First-principles data

BaMn3S4 in P3_121 by hybrid DFT (HSE06) → formation energy from the elements -1.48 eV per atom
MoCoPd3P5 in P21 by r²SCAN+rVV10 → formation energy from the elements -0.48 eV per atom